## Heusler TiRu2Si, ε_[110] = +1%, uniaxial
r2SCAN results
remark: doubtful: the gap is so narrow that the bands may be crossed or inverted
calculated smallest direct gap: 0.606 eV

## rutile TiO2
PBEsol results
calculated smallest direct gap: 1.857 eV
measured: smallest direct gap 3.2 eV (rutile)

## Sn9Ge3Si8 (space group C2), +2% uniaxial strain along [001]
B1WC results
calculated smallest direct gap: 0.404 eV

## Li3MoO3H3 (space group R3, rhombohedral)
r2SCAN results
calculated smallest direct gap: 3.328 eV